{"formula": "second transition state for Al–Sb bond cleavage in Al(OH)2(H2O)-SbH2 (AlSb cluster model) by HF in aqueous solution", "case": "3 further explicit waters, etchant at 1 mol/L, a path on which the metal first binds the new group; at this point: Al-Sb breaks", "xc": "B3LYP-D4/C-PCM", "Al-Sb distance (bond to the leaving group) [Å]": 3.524, "magnitude of the imaginary frequency [cm-1]": 107}
{"formula": "an isolated pair of neutral F and Re atoms", "case": "lowest electronic state found, classical scattering by the repulsive part of the potential, F striking Re at rest, by laboratory energy", "xc": "scalar-relativistic r2SCAN", "remark": "not checked against measurements", "nuclear stopping cross section (at 110 eV) [eV Å²]": 53.8, "nuclear stopping cross section (at 331 eV) [eV Å²]": 101, "nuclear stopping cross section (at 1102 eV) [eV Å²]": 181, "nuclear stopping cross section (at 3306 eV) [eV Å²]": 269}
{"formula": "In dangling bond (back-bonded to two As and one O) near the HfO2/In-terminated InAs(001) interface", "case": "0.3 Å into the InAs from interface 1, the upper cation-terminated (001) face of InAs against HfO2, total charge 0, reaction: In• + H2O → In-OH + H", "xc": "LC-ωPBE", "remark": "one path at one site in one model; the released atom ends up bonded, not free; an end point may not be fully relaxed; not checked against measurements", "energy of the initial state relative to the neutral dangling bond alone and H2O in the gas [eV]": -0.34}
{"formula": "amorphous InGaZnO4 with 6.9 OH/nm²", "case": "reaction O-ZnEt* + H2O → O-Zn(OH)* + C2H6 (co-reactant's ligand exchange; following O-H* + ZnEt2 → O-ZnEt* + C2H6; the grafted Zn is bonded to two O of the surface), slab model with a 1.16 nm² lateral cell", "xc": "r2SCAN+rVV10", "remark": "not checked against measurements; one patch of a glass that a learned potential made", "adsorption energy before reaction (negative if bound) [eV]": -1.03, "reaction energy (from the separated reactants to the separated products) [eV]": -0.37, "reaction energy (from the separated reactants to the separated products, at the best site found) [eV]": -0.99, "reaction energy (from the separated reactants to the adsorbed products, before desorption) [eV]": -0.82, "desorption energy of the gaseous product [eV]": 0.44}
{"formula": "bare W(110) surface", "case": "reaction Et2S → C4H9S* + H* (by C-H scission; Et2S = diethyl sulfide), surface cell area 1.13 nm², p = 10 Pa", "xc": "transition-state theory on r2SCAN+rVV10", "remark": "this method missed its lab check on sticking probabilities", "Arrhenius activation energy of the reaction from the adsorbed state (250 °C) [eV]": 0.47, "log10 of the prefactor of the reaction from the adsorbed state in s⁻¹ (250 °C)": 12.2, "log10 of the rate constant of the reaction from the adsorbed state in s⁻¹ (250 °C)": 7.6, "log10 of the reverse rate constant in s⁻¹ (250 °C)": 0.2, "log10 of the reaction probability per collision (250 °C)": 0.0}
{"formula": "gas-phase dissociative electron attachment e⁻ + norbornadiene → C7H7 (SMILES C1=CC2C=C[C]1C2) + H⁻", "case": "parent molecule: bicyclo[2.2.1]hepta-2,5-diene", "xc": "r2SCAN-D4//ωB97X-D3(BJ)", "remark": "not checked against measurements", "thermochemical threshold energy at 0 K [eV]": 3.73}
{"formula": "the reaction SiH2N(C(CH3)(NCH3))(CH3)* → Me-amd* + SiH2* on Ni(111)", "case": "Me-amd: N,N'-dimethylacetamidinate", "xc": "rev-vdW-DF2", "remark": "not checked against measurements", "reaction energy (each species adsorbed separately) [eV]": 0.02}
{"formula": "AlMe2Cl adsorbed on bare Cu2O(111)", "case": "coverage 0.81 per nm², intact", "xc": "rev-vdW-DF2//r2SCAN+rVV10", "remark": "not checked against measurements; counts from the monomer, though the vapour can be largely dimers; the surface is metastable, as it has a lower form; at best metastable, as a reacted form is lower in r2SCAN+rVV10", "adsorption energy (negative if bound) [eV]": -2.51}
{"formula": "monoclinic ZrO2, space group P21/c, with Te substituted on 12.5% of the cation sublattice", "case": "zero stress, one Zr28Te4O64 special quasirandom structure (SQS)", "xc": "r2SCAN+rVV10", "effective coordination number of Te": 4.2, "mean bond length of Te [Å]": 2.036, "effective coordination number of Zr": 6.7, "mean bond length of Zr [Å]": 2.147, "effective coordination number of O": 3.3, "mean bond length of O [Å]": 2.139}
{"formula": "reaction Ru(C6H6)(tmm)* + O* → Ru(C6H6)* + CH2C(CH2)CH2O* on Ru(0001)", "case": "tmm: trimethylenemethane", "xc": "harmonic transition-state theory on optB88-vdW//rev-vdW-DF2", "remark": "the same calculation in rev-vdW-DF2 missed its lab check on barriers; only an estimate, as no saddle converged", "log10 of the forward rate constant in s⁻¹ (200 °C, per site at unit coverages)": 5.7, "log10 of the forward rate constant in s⁻¹ (300 °C, per site at unit coverages)": 6.8, "log10 of the forward rate constant in s⁻¹ (400 °C, per site at unit coverages)": 7.6, "log10 of the backward rate constant in s⁻¹ (300 °C, per site at unit coverages)": -6.1}
{"formula": "(000-1) face of 4H-SiC terminated by hydrogen", "case": "reaction SiH3(g) + H* → SiH4(g) (abstraction by a radical) at a surface C atom, simulation box cross-sectional area: 0.98 nm2", "xc": "r2SCAN+rVV10", "Si-H distance at the transition state (a bond that the reaction forms) [Å]": 1.61, "C-H distance at the transition state (a bond that the reaction breaks) [Å]": 1.59, "lower bound on the transition state's imaginary frequency [cm-1]": 692}
{"formula": "gaseous AlH3(AsH3)", "case": "name: (arsine)trihydridoaluminium", "xc": "binary-encounter-Bethe (BEB) theory on Hartree-Fock orbitals with an ωB97M-V threshold", "remark": "not checked against measurements", "electron-impact ionization rate coefficient (Maxwellian electrons, kT = 2 eV) [m³/s]": 3.6e-16, "electron-impact ionization rate coefficient (Maxwellian electrons, kT = 3 eV) [m³/s]": 2.9e-15, "electron-impact ionization rate coefficient (Maxwellian electrons, kT = 5 eV) [m³/s]": 1.8e-14, "electron-impact ionization rate coefficient (Maxwellian electrons, kT = 10 eV) [m³/s]": 8.3e-14}
{"formula": "bare Mo(110) surface", "case": "MoCl5 adsorbed on a full inhibitor layer of phenol (bound by phenol → C6H5O* + ½ H2; 2.6 per nm²), less one molecule per cell,, surface cell area 1.54 nm², p = 10 Pa", "xc": "transition-state theory on optB88-vdW//r2SCAN+rVV10", "remark": "not checked against measurements; with estimated vibrations", "log10 of the equilibrium fractional coverage by the intact molecule, ignoring reactions (400 °C)": 0.0}
{"formula": "rutile TiO2", "case": "oxygen-site vacancy (V_O), charge state 0, total spin 1, approximate point group C1", "xc": "HSE06", "net spin on all the O atoms [electrons]": 0.09, "net spin on all the Ti atoms [electrons]": 1.91}
{"formula": "gaseous CH3Br", "case": "10 Pa in 100 Pa of N2", "xc": "unimolecular rate theory on CCSD(T)//PBE0-D3(BJ)", "remark": "the same calculation in ωB97M-V missed its lab check on main-group rates", "log10 of an upper bound on the total one-step unimolecular decomposition rate in s⁻¹ (100 °C)": -27.4, "log10 of an upper bound on the total one-step unimolecular decomposition rate in s⁻¹ (200 °C)": -19.1, "log10 of an upper bound on the total one-step unimolecular decomposition rate in s⁻¹ (300 °C)": -13.7, "log10 of an upper bound on the total one-step unimolecular decomposition rate in s⁻¹ (400 °C)": -9.9}
{"formula": "rock salt Al0.67Sc0.33N with Be on 2.08% of the cation sites and O on 2.08% of the anion sites", "case": "stress-free, one quasi-random Al31Sc16BeN47O cell", "xc": "r2SCAN", "remark": "the same calculation in HSE06 missed its lab check", "computed band gap (counting any defect levels) [eV]": 1.82}